Computed values

| Crystal | Case | Method | Remark | Result |
|---|---|---|---|---|
| Nb–N bond scission in NbO(OH)₂-NHNbO(OH)₂ (oxidized Nb nitride surface cluster) by aqueous H₂O₂ with retention of the O–O bond | 1 M etchant, 3 extra explicit solvent waters, competing path to the lowest found, bond from metal to incoming group forms first | LC-ωPBE-D3(BJ)/SMD//B3LYP-D4 | this method missed its lab check; the metal has fewer neighbors than in many solids, so may react far more easily than its film; the metal may hold too few waters; ωB97M-V's barriers on metals are below measured ones; forms with a further bridge, which can be much lower, were left out | ΔG‡ at 25 °C (maximum rise in G from the reactants or any prior minimum) 47.3 kJ/mol |
| solution-phase oxidation of the Si-Si linkage of SiH(OSiH₃)(SiH₃)-SiH₃ (a molecular cluster representing silicon's native oxide) by H₂O₂ together with HF in water | single-step oxidation, alternative to the lowest path found, 3 added explicit waters, 1 M preassembled etchant | LC-ωPBE-D3(BJ)/SMD//B3LYP-D4 | this method missed its lab check | ΔG‡ at 25 °C (maximum rise in G from the reactants or any prior minimum) 126.2 kJ/mol |
| aqueous cleavage of the Si-H bond of Si-H on the dimer of a nine-atom cage cut from Si(100) and capped with H (a cluster model of silicon) by NH2O⁻ | with 3 extra explicit water molecules and 1 M etchant, via an associative route other than the lowest route identified | PBE0-D3(BJ)/SMD//B3LYP-D4 | this method missed its lab check | ΔG‡ at 25 °C (maximum rise in G from the reactants or any prior minimum) 74.1 kJ/mol |
| the aqueous cleavage of the Si-N bond of Si(NH2)2(OH)-NH2 (a cluster model of silicon nitride) by H2F3⁻ | 3 further explicit waters, etchant at 1 mol/L, associative path | ωB97M-V/SMD//B3LYP-D4 | this method missed its lab check; ωB97M-V's Si-N barriers are far below those from measured etch rates | Gibbs free energy of activation ΔG‡ at 25 °C for the greatest climb from the reactants or any previously reached minimum (whether or not on the path) 26.4 kJ/mol; log10 of the per-bond transition state theory rate in s⁻¹ at 25 °C in 1 M etchant 8.2 |
| the aqueous cleavage of the Si-Ge bond of Si(OH)2F-GeH3 (a cluster model of SiGe) by F⁻ | 3 further explicit waters, etchant at 1 mol/L, associative path | ωB97M-V/C-PCM//B3LYP-D4 | this method missed its lab check; ωB97M-V's barriers for Ge and SiGe are far above those from measured etch rates | ΔG‡ at 25 °C (maximum rise in G from the reactants or any prior minimum) 24.2 kJ/mol; log10 of the per-bond transition state theory rate in s⁻¹ at 25 °C in 1 M etchant 8.5 |
| oxidation of the Si–H bond of SiF₃-H in aqueous H₂O₂/NH₃ solution | nonconcerted oxidation, 3 additional explicit H₂O, 1 M preformed etchant complex | ωB97M-V/C-PCM//B3LYP-D4 | this method missed its lab check; probably too high, as this functional overestimates saddles with a long O-O bond | Gibbs free energy of activation ΔG‡ at 25 °C for the greatest climb from the reactants or any previously reached minimum (whether or not on the path) 85.6 kJ/mol; log10 of the Eyring rate constant per bond (s⁻¹) at 25 °C and 1 M preassociated etchant -2.2 |
| oxidation of the Si–Si bond in the silicon cluster model Si(SiH₃)(OH)₂-SiH₃ by ClO⁻ in aqueous solution | 3 extra explicit H2O, [etchant] = 1 M, multistep oxidation, not the lowest path found | DLPNO-CCSD(T)/CBS//B3LYP-D4 plus ωB97M-V/SMD solvation | this method missed its lab check; only the oxidant's O transfer was searched, and its Cl transfer may be much faster | ΔG‡ at 25 °C (maximum rise in G from the reactants or any prior minimum) 40.7 kJ/mol |
| HF₂⁻-induced splitting of the Si–N bond of the water-solvated silicon nitride cluster Si(OH)₃-NHSiH₃ | 6 additional explicit H₂O, etchant at 1 mol L⁻¹, associative reaction path | PBE0-D3(BJ)/SMD//B3LYP-D4 | this method missed its lab check; ωB97M-V's Si-N barriers are far below those from measured etch rates | ΔG‡ at 25 °C (maximum rise in G from the reactants or any prior minimum) 55.0 kJ/mol; log10 of the per-bond transition state theory rate in s⁻¹ at 25 °C in 1 M etchant 3.2 |
| Ge–O bond cleavage in Ge(OH)F₂-OSiH₃ (a cluster model of SiGe oxide) by HF in aqueous solution | with 3 extra explicit water molecules and 1 M etchant, via an associative route other than the lowest route identified | ωB97M-V/C-PCM//B3LYP-D4 | this method missed its lab check | ΔG‡ at 25 °C (maximum rise in G from the reactants or any prior minimum) 52.9 kJ/mol |
| aqueous cleavage of the Si-Sb bond of SiH2(OH)-SbH2 (a cluster model of antimony-doped silicon) by HF with H3O⁺ | 3 additional explicit water molecules, 1 M preassociated etchant, alternative associative pathway, not the lowest path found | ωB97M-V/C-PCM//B3LYP-D4 | this method missed its lab check | ΔG‡ at 25 °C (maximum rise in G from the reactants or any prior minimum) 89.6 kJ/mol |
| the aqueous cleavage of the Si-Ge bond of Si(OH)F2-GeH3 (a cluster model of SiGe) by F⁻ | 3 further explicit waters, etchant at 1 mol/L, an alternative to the lowest path found, associative path | DLPNO-CCSD(T)/CBS//B3LYP-D4 plus ωB97M-V/SMD solvation | this method missed its lab check; ωB97M-V's barriers for Ge and SiGe are far above those from measured etch rates | ΔG‡ at 25 °C (maximum rise in G from the reactants or any prior minimum) 47.9 kJ/mol |
| cleavage of the Si–O bond by NH₃ in water for the Si(OSiH₃)₃-OH cluster model of SiO₂ | with 3 extra explicit water molecules and 1 M etchant, via an associative route other than the lowest route identified | PBE0-D3(BJ)/SMD//B3LYP-D4 | this method missed its lab check | ΔG‡ at 25 °C (maximum rise in G from the reactants or any prior minimum) 126.0 kJ/mol |
| aqueous V-O scission with HF₂⁻ as the etching species (VO(OH)₂-OVO(OH)₂ cluster for V₂O₅) | 3 additional explicit water molecules, 1 M etchant, pathway in which the metal first binds the incoming group | ωB97M-V/SMD//B3LYP-D4 | this method missed its lab check; the metal has fewer neighbors than in many solids, so may react far more easily than its film; the metal may hold too few waters; ωB97M-V's barriers on metals are below measured ones; forms with a further bridge, which can be much lower, were left out | ΔG‡ at 25 °C (maximum rise in G from the reactants or any prior minimum) 28.6 kJ/mol; log10 of the per-bond transition state theory rate in s⁻¹ at 25 °C in 1 M etchant 7.8 |
| aqueous cleavage of the In-O bond of In(OH)2(H2O)-OZn(OH)(H2O)2 (a cluster model of an oxide of In, Ga, Zn or Sn, such as IGZO or ITO) by acid hydrolysis with H3O⁺ | 3 additional explicit water molecules, 1 M etchant, hydrolysis | r2SCAN-D4/SMD//B3LYP-D4 | this method missed its lab check; the metal has fewer neighbors than in many solids, so may react far more easily than its film; the metal may hold too few waters; ωB97M-V's barriers on metals are below measured ones; forms with a further bridge, which can be much lower, were left out | ΔG‡ at 25 °C (maximum rise in G from the reactants or any prior minimum) 30.7 kJ/mol; log10 of the per-bond transition state theory rate in s⁻¹ at 25 °C in 1 M etchant 7.4 |
| cleavage of the Ga–N bond by HCl in water for the Ga(OH)F(H₂O)-NHGa(OH)₂(H₂O) cluster model of GaN | reactants plus 3 explicit H2O, preformed etchant complex conc. 1 M, incoming group attaches to the metal first | PBE0-D3(BJ)/SMD//B3LYP-D4 | this method missed its lab check; the metal has fewer neighbors than in many solids, so may react far more easily than its film; the metal may hold too few waters; ωB97M-V's barriers on metals are below measured ones; forms with a further bridge, which can be much lower, were left out | ΔG‡ at 25 °C (maximum rise in G from the reactants or any prior minimum) 60.3 kJ/mol; log10 of the Eyring rate constant per bond (s⁻¹) at 25 °C and 1 M preassociated etchant 2.2 |
| reaction in which HF₂⁻ cleaves the Hf–N bond of Hf(OH)₃-NHHf(OH)₃, a model fragment of an oxidised hafnium nitride surface, in an aqueous medium | 3 additional explicit water molecules, 1 M etchant, pathway in which the metal first binds the incoming group | ωB97M-V/C-PCM//B3LYP-D4 | this method missed its lab check; rough, as its top isn't a saddle; the metal has fewer neighbors than in many solids, so may react far more easily than its film; the metal may hold too few waters; ωB97M-V's barriers on metals are below measured ones; forms with a further bridge, which can be much lower, were left out | ΔG‡ at 25 °C (maximum rise in G from the reactants or any prior minimum) 64.8 kJ/mol; log10 of the per-bond transition state theory rate in s⁻¹ at 25 °C in 1 M etchant 1.4 |
| the aqueous cleavage of the Si-N bond of Si(NHSiH3)2F-NHSiH3 (a cluster model of silicon nitride) by H3PO4 with H3O⁺ | 3 further explicit waters, etchant at 1 mol/L, its parts already together, associative path | r2SCAN-D4/SMD//B3LYP-D4 | this method missed its lab check; ωB97M-V's Si-N barriers are far below those from measured etch rates | ΔG‡ at 25 °C (maximum rise in G from the reactants or any prior minimum) 32.4 kJ/mol; log10 of the Eyring rate constant per bond (s⁻¹) at 25 °C and 1 M preassociated etchant 7.1 |
| aqueous W–N bond cleavage by HF and H₃O⁺ in the WO₂(OH)-NHWO₂OH cluster model of an oxidized tungsten nitride surface | reactants plus 3 explicit H2O, preformed etchant complex conc. 1 M, incoming group attaches to the metal first | PBE0-D3(BJ)/SMD//B3LYP-D4 | this method missed its lab check; the metal has fewer neighbors than in many solids, so may react far more easily than its film; the metal may hold too few waters; ωB97M-V's barriers on metals are below measured ones; forms with a further bridge, which can be much lower, were left out | ΔG‡ at 25 °C (maximum rise in G from the reactants or any prior minimum) 27.2 kJ/mol; log10 of the Eyring rate constant per bond (s⁻¹) at 25 °C and 1 M preassociated etchant 8.0 |
| the aqueous cleavage of the Sc-N bond of Sc(OH)F(H2O)-NHSc(OH)2(H2O) (a cluster model of ScN) by H2O2 (keeping its O-O bond) | 3 further explicit waters, etchant at 1 mol/L, a path on which the metal first binds the new group | r2SCAN-D4/SMD//B3LYP-D4 | this method missed its lab check; the metal has fewer neighbors than in many solids, so may react far more easily than its film; the metal may hold too few waters; ωB97M-V's barriers on metals are below measured ones; forms with a further bridge, which can be much lower, were left out | Gibbs free energy of activation ΔG‡ at 25 °C for the greatest climb from the reactants or any previously reached minimum (whether or not on the path) 45.2 kJ/mol; log10 of the per-bond transition state theory rate in s⁻¹ at 25 °C in 1 M etchant 4.9 |
| Sc–N bond cleavage in ScF₂(H₂O)-NHSc(OH)₂(H₂O) (a cluster model of ScN) by F⁻ in aqueous solution | 3 additional explicit water molecules, 1 M etchant, pathway in which the metal first binds the incoming group | ωB97M-V/SMD//B3LYP-D4 | this method missed its lab check; the metal has fewer neighbors than in many solids, so may react far more easily than its film; the metal may hold too few waters; ωB97M-V's barriers on metals are below measured ones; forms with a further bridge, which can be much lower, were left out | ΔG‡ at 25 °C (maximum rise in G from the reactants or any prior minimum) 47.2 kJ/mol; log10 of the per-bond transition state theory rate in s⁻¹ at 25 °C in 1 M etchant 4.5 |
| aqueous CH3C(O)OOH oxidation of Si-C in Si(OSiH₃)(OH)₂-CH₃, a cluster model for low-k organosilicate glass | 3 additional explicit water molecules, 1 M etchant, stepwise oxidation | ωB97M-V/SMD//B3LYP-D4 | this method missed its lab check; B3LYP-D4 and ωB97M-V disagree, so the saddle may be misplaced; probably too high, as this functional overestimates saddles with a long O-O bond | ΔG‡ at 25 °C (maximum rise in G from the reactants or any prior minimum) 161.4 kJ/mol; log10 of the per-bond transition state theory rate in s⁻¹ at 25 °C in 1 M etchant -15.5; base-10 logarithm of the second-order rate constant per bond in L/(mol·s) from the Eyring equation at 25 °C and infinite dilution -15.5 |
| hydrolytic cleavage of the tungsten–oxygen bond of the WO₃ model compound WO₂(OH)-OWO₂OH by H2O in an aqueous medium | hydrolyzed in pure water, 3 more waters included explicitly | ωB97M-V/C-PCM//B3LYP-D4 | this method missed its lab check; the metal has fewer neighbors than in many solids, so may react far more easily than its film; the metal may hold too few waters; ωB97M-V's barriers on metals are below measured ones; forms with a further bridge, which can be much lower, were left out | ΔG‡ at 25 °C (maximum rise in G from the reactants or any prior minimum) 35.7 kJ/mol; log₁₀(k_TST/s⁻¹) per bond (pure H₂O, 25 °C) 6.5 |
| cleavage of the Ga–Sb bond by HF in water for the Ga(OH)₂(H₂O)-SbH₂ cluster model of GaSb | 1 M etchant, 3 extra explicit solvent waters, competing path to the lowest found, bond from metal to incoming group forms first | PBE0-D3(BJ)/SMD//B3LYP-D4 | this method missed its lab check; the metal has fewer neighbors than in many solids, so may react far more easily than its film; the metal may hold too few waters; ωB97M-V's barriers on metals are below measured ones | ΔG‡ at 25 °C (maximum rise in G from the reactants or any prior minimum) 101.6 kJ/mol |
| the aqueous cleavage of the Si-Ge bond of SiH2(GeH3)-GeH3 (a cluster model of SiGe) by OH⁻ | no further explicit waters, etchant at 1 mol/L, associative path | r2SCAN-D4/SMD//B3LYP-D4 | this method missed its lab check; with so few waters the barrier may be far off; ωB97M-V's barriers for Ge and SiGe are far above those from measured etch rates | ΔG‡ at 25 °C (maximum rise in G from the reactants or any prior minimum) 25.1 kJ/mol; log10 of the per-bond transition state theory rate in s⁻¹ at 25 °C in 1 M etchant 8.4 |
| the aqueous cleavage of the Si-Si bond of Si(SiH3)(OH)2-SiH3 (a cluster model of silicon) by HF2⁻ | no further explicit waters, etchant at 1 mol/L, associative path | DLPNO-CCSD(T)/CBS//B3LYP-D4 plus ωB97M-V/SMD solvation | this method missed its lab check; with so few waters the barrier may be far off | ΔG‡ at 25 °C (maximum rise in G from the reactants or any prior minimum) 34.7 kJ/mol; log10 of the per-bond transition state theory rate in s⁻¹ at 25 °C in 1 M etchant 6.7 |
| H₃PO₄-mediated Si–O bond hydrolysis in SiF₃–OSi(OSiH₃)₃ (SiO₂ cluster model) in water | with 3 extra explicit water molecules and 1 M etchant, via an associative route other than the lowest route identified | PBE0-D3(BJ)/SMD//B3LYP-D4 | this method missed its lab check; rough, as a constrained structure stands in for a saddle | ΔG‡ at 25 °C (maximum rise in G from the reactants or any prior minimum) 45.1 kJ/mol |
| breaking of the silicon–germanium bond of SiH(GeH₃)(OH)-GeH₃, a cluster mimicking SiGe, by the F⁻ anion with the NH₄⁺ cation in water | associative route in 1 M pre-associated etchant with 3 extra explicit solvent waters | r2SCAN-D4/SMD//B3LYP-D4 | this method missed its lab check; ωB97M-V's barriers for Ge and SiGe are far above those from measured etch rates | ΔG‡ at 25 °C (maximum rise in G from the reactants or any prior minimum) 48.4 kJ/mol; log10 of the Eyring rate constant per bond (s⁻¹) at 25 °C and 1 M preassociated etchant 4.3 |
| aqueous cleavage of the Ge-Ge bond of GeH2-Ge on an edge of a ten-atom cage cut from germanium and capped with H, as on a (100) face (a cluster model of germanium) by water | extra explicit H2O: 3, medium: pure water, mechanism: direct with no adduct | r2SCAN-D4/SMD//B3LYP-D4 | this method missed its lab check; rough, as its top isn't a saddle; ωB97M-V's barriers for Ge and SiGe are far above those from measured etch rates | ΔG‡ at 25 °C (maximum rise in G from the reactants or any prior minimum) 159.3 kJ/mol; log₁₀(k_TST/s⁻¹) per bond (pure H₂O, 25 °C) -15.1 |
| acid hydrolysis of the Si–N bond in the silicon nitride cluster model SiF₃-NHSiH₃ by H₃O⁺ in aqueous solution | +1 explicit H2O, [etchant] = 1 M, associative route | LC-ωPBE-D3(BJ)/SMD//B3LYP-D4 | this method missed its lab check; with so few waters the barrier may be far off; ωB97M-V's Si-N barriers are far below those from measured etch rates | ΔG‡ at 25 °C (maximum rise in G from the reactants or any prior minimum) 56.7 kJ/mol; log10 of the per-bond transition state theory rate in s⁻¹ at 25 °C in 1 M etchant 2.9 |
| the aqueous cleavage of the Ge-Ge bond of Ge(GeH3)(OH)2-GeH3 (a cluster model of germanium) by HF | 1 further explicit water, etchant at 1 mol/L, direct path with no adduct | LC-ωPBE-D3(BJ)/SMD//B3LYP-D4 | this method missed its lab check; ωB97M-V's barriers for Ge and SiGe are far above those from measured etch rates | ΔG‡ at 25 °C (maximum rise in G from the reactants or any prior minimum) 197.9 kJ/mol; log10 of the per-bond transition state theory rate in s⁻¹ at 25 °C in 1 M etchant -21.9 |
| aqueous oxidation of the Si-As bond of SiF3-AsH2 (a cluster model of arsenic-doped silicon) by peracetic acid | 3 extra explicit H2O, [etchant] = 1 M, multistep oxidation, not the lowest path found | LC-ωPBE-D3(BJ)/SMD//B3LYP-D4 | this method missed its lab check; rough, as a constrained structure stands in for a saddle | ΔG‡ at 25 °C (maximum rise in G from the reactants or any prior minimum) 80.0 kJ/mol |
| the aqueous cleavage of the Si-O bond of Si(CH3)2F-OSiH3 (a cluster model of a low-k organosilicate) by water | 3 further explicit waters, in pure water, associative path | r2SCAN-D4/SMD//B3LYP-D4 | this method missed its lab check | ΔG‡ at 25 °C (maximum rise in G from the reactants or any prior minimum) 87.0 kJ/mol; log₁₀(k_TST/s⁻¹) per bond (pure H₂O, 25 °C) -2.4 |